[optB88-vdW] AlAs3In3Sb (space group Pmm2), neutral In-site vacancy (V(In)) (next to 3 As and 1 Sb), 32-site supercell, all Δμ = 0 relative to the elemental phases (remark: doubtful: it includes the strain energy of another functional's geometry): defect formation energy = 2.41 eV
[mBEEF] Ba2Bi4Mg2Sc (space group C2/m) (remark: doubtful: it includes the strain energy of another functional's geometry): enthalpy of formation = -0.75 eV per atom
[DFT-r2SCAN] silicon carbide (space group P3m1): calculated largest eigenvalue gap in the neighborhood of the Fermi level = 2.111 eV, calculated E_gap (HOMO-LUMO) = 2.111 eV; vs expt.: SiC (3C): band gap = 2.3 eV (indirect; same value listed for 0 K and room temperature)
[vdW-DF] CHfN6Ti6 (space group R3m), O incorporated on the N sublattice (O(N)) (site 6 of 6), 16.7% O doping: mean density of states in a window of roughly ±0.4 eV centred on E_F = 0.439 states/eV per atom
[DFT-HSE06] Ca2GaIn3Zn4 (space group P-4m2), neutral antisite Ca on the In sublattice (Ca(In)) (5-fold site), 30-site supercell, all Δμ = 0 relative to the elemental phases (remark: doubtful: it includes the strain energy of another functional's geometry): defect formation energy = 0.77 eV
[DFT-r2SCAN] FeNi4Pd(110) surface (space group C2/m), thickness t = 9.6 Å: mean density of states in a window of roughly ±0.2 eV centred on E_F = 0.811 states/eV per atom, spin polarisation near the Fermi level = -63.96 %, largest local magnetic moment (spin contribution) = 3.273 μ_B
[r2SCAN+SOC] ScZrTe (space group P4/nmm), (100) surface, 12.2 Å film: mean density of states in a window of roughly ±0.2 eV centred on E_F = 0.774 states/eV per atom
[r2SCAN+D3(BJ)-ATM] NbPd8 (space group I4/mmm), (100) surface, 4.1 Å film (remark: doubtful: it includes the strain energy of another functional's geometry): specific surface energy = 2.19 J/m2